compound, system, functional, remark, average length of the bonds undergoing the stretching vibration [Å], Cartesian interatomic force constant along the bond [eV/Å²], weight of the assigned motion in the band [%]
α-cristobalite SiO2(101) with a single-silanol density of 4.9 nm⁻², "band of the Si-O stretch of OH bonded to Si (mixed with the motion of the slab's own bonds; bend of OH bonded to Si; the higher in wavenumber of 2 such; 6 modes per cell) at the reacting site after the step Hf-O-H* + ZrCl4 → Hf-O-ZrCl3* + HCl (earlier: HfCl4 binds at O-H and loses Cl as HCl, then H2O replaces the grafted group's Cl with OH, releasing HCl (three times)), slab model with a cell area of 1.6 nm²", r2SCAN+rVV10, the product may have lower forms, 1.619, 28.2, 58